Computed values

We ran PBEsol on the (010) face of SrCuBiSe3 (P2_1/m) (6.1 Å film) and found that its ionization potential (IP) is 4.46 eV.
When the (11-20) surface of Ga3AlN4 (R3m) (4.7 Å film) is calculated with HSEsol+SOC, the ionization potential (IP) is 6.17 eV.
We ran rev-vdW-DF2 on the (10-11) surface of Li2SrAg2P2 (R-3m) (7.4 Å film) and found that its ionization potential (IP) is 3.64 eV.
We ran r2SCAN on the (11-20) surface of InGa3BP5 (R3m) (3.8 Å film) and found that its ionization potential (IP) is 5.60 eV.
We ran r2SCAN on a sheet of Ge2O3 and found that its ionization potential (IP) is 6.26 eV.
When the (11-20) face of Ga3AlAs3Sb (R3m) (6.1 Å film) is calculated with HSE06, the ionization potential (IP) is 5.38 eV.
When the (11-20) face of layered LiRhO2 (7.6 Å film) is calculated with HSE06, the ionization potential (IP) is 4.83 eV.
We ran r2SCAN+rVV10 on the (10-11) face of Zr2N2Se (P6_3/mmc) (6.1 Å film) and found that its ionization potential (IP) is 6.00 eV.
We ran LDA on a two-dimensional crystal of YFBr2 (P6_3/mmc) (3 layers) and found that its ionization potential (IP) is 7.64 eV.
We ran HISS on the (11-20) surface of KIrF6 (R-3m) (11.4 Å film) and found that its ionization potential (IP) is 9.56 eV.
When a two-dimensional crystal of ZnPSeS2 (C2/m) (2 layers) is calculated with rVV10, the ionization potential (IP) is 5.97 eV.
We ran r2SCAN+D3(BJ) on a sheet of W2S3Se (Pc) (2 layers) (remark: doubtful) and found that its ionization potential (IP) is 4.91 eV.
When the (010) face of LuSeO3Cl (Pnma) (3.4 Å film) is calculated with HSE06, the ionization potential (IP) is 8.06 eV.
When the (010) surface of Pb3SnSe2Te2 (Cm) (8.8 Å film) is calculated with LDA, the ionization potential (IP) is 4.85 eV.
When the (010) face of beta-AgGaO2 (10.6 Å film) is calculated with HSE06, the ionization potential (IP) is 6.83 eV.
When the (100) face of K3OBr (P4/mbm) (18.2 Å film) is calculated with PBEsol, the ionization potential (IP) is 1.62 eV.
We ran LDA on the (001) surface of CsTl2NbTe4 (I-42m) (18.0 Å film) and found that its ionization potential (IP) is 5.51 eV.
When the (010) surface of NaLiZnSe2 (C2/m) (8.1 Å film) is calculated with optB88-vdW, the ionization potential (IP) is 5.10 eV.
When the (11-20) face of InGa3N2As2 (R3m) (3.6 Å film) is calculated with PBEsol, the ionization potential (IP) is 5.40 eV.
We ran HISS+SOC on the (110) face of LaPSe (Pnma) (10.3 Å film) and found that its ionization potential (IP) is 4.33 eV.
We ran optB88-vdW on the (110) surface of CaSn2S3 (I4/mmm) (8.6 Å film) and found that its ionization potential (IP) is 4.20 eV.
We ran r2SCAN on the (11-20) face of FrZnAs (P-6m2) (10.6 Å film) and found that its ionization potential (IP) is 3.26 eV.
When the (001) face of NiTi2O5 (Cmcm) (4.9 Å film) is calculated with LDA+U, the ionization potential (IP) is 5.70 eV.
We ran PBEsol on the (110) face of half-Heusler LiMgN (3.5 Å film) and found that its ionization potential (IP) is 3.42 eV.
When the (100) face of KH2NiPO5 (Pmn2_1) (8.3 Å film) is calculated with PBEsol, the ionization potential (IP) is 5.03 eV.
When the (001) face of Sr2La2O5 (Cmce) (10.2 Å film) is calculated with r2SCAN, the ionization potential (IP) is 3.97 eV.
We ran HISS on the (100) face of BaCaCdAs2 (Cmc2_1) (4.4 Å film) and found that its ionization potential (IP) is 3.01 eV.
When the v_Se× defect (next to 1 Mn and 2 Pt) in a sheet of MnPt2Se6 (27-atom cell) is calculated with r2SCAN, the ionization potential (IP) is 5.45 eV.
When a two-dimensional crystal of PbI2 (P3m1) (4 layers) is calculated with HSE12, the ionization potential (IP) is 6.84 eV.
When the (010) face of BiGaO3 (Pmc2_1) (17.6 Å film) is calculated with HISS, the ionization potential (IP) is 6.34 eV.
We ran PBEsol+D3(BJ) on the Te_S× defect (site 1 of 2) in a sheet of In4S2Se3Te (20-atom cell) (remark: doubtful) and found that its ionization potential (IP) is 5.60 eV.
When a film, in (10-10) orientation, of Mn2AlO6 (about 8 Å thick (on the ordered crystal's own axes), with Fe for the outermost Mn) is calculated with HSE06 (remark: doubtful), the ionization potential (IP) is 7.48 eV.